1. monoclinic Sn₂Au₃Ge₂ in #12, (001) surface, 12.5 Å thick layer: AM05 work function 4.36 eV
2. AuPtCaSr, slab cut parallel to the (110) plane, about 8 Å thick, with silver in place of the outermost gold: r2SCAN calculated band gap 0.00 eV
3. Hf4SSe6Te in Cm: r²SCAN+D3(BJ)-ATM volume 26.1 Å³ per atom
4. rhombohedral NiPt₂Co in #166, (112̄0) surface, 8.0 Å thick layer: HISS density of states within about 0.2 eV of the Fermi level 0.238 states/eV per atom, spin polarisation near the Fermi level -31.56 %, largest spin moment on one atom 2.458 μB
5. monoclinic AlCs₆Sb₃ in #11, (010) surface, 9.7 Å thick layer: HSE12s calculated smallest direct gap 0.492 eV
6. AlN in Fm-3m, As substituting for Al, 1 in 27: r2SCAN substitution energy 7.29 eV
7. monoclinic CuSc₄Te in #11, P at the Te position, P doping level: 25%: PBEsol density of states within about 0.4 eV of the Fermi level 1.105 states/eV per atom
8. tetragonal Zn₂Cd₃Mg₃S₈ in #81, neutral Zn monovacancy (site 2 of 2), cell size N_atoms = 32: r²SCAN+SOC net spin moment of the cell 2 μB, largest spin moment on one atom 0.309 μB, largest orbital moment on one atom, in size 0.003 μB